DFT results

1. CoCuAl4 [P3m1], neutral Co vacancy, 24-atom cell: DFT-LDA DOS within ~0.4 eV of EF 0.466 states/eV per atom, total spin moment per cell 0.001 Bohr magnetons, largest on-site spin moment 0.000 Bohr magnetons
2. SrNiRuGe2 [F222]: r2SCAN meta-GGA DOS within ~0.4 eV of EF 0.393 states/eV per atom
3. Heusler HfPd2Sn [Fm-3m]: HISS DOS within ~0.4 eV of EF 0.266 states/eV per atom
4. Ti2Rh5Si [Pbam], tantalum substitutional on titanium, 25% Ta-doped: DFT (PBEsol) DOS within ~0.4 eV of EF 0.343 states/eV per atom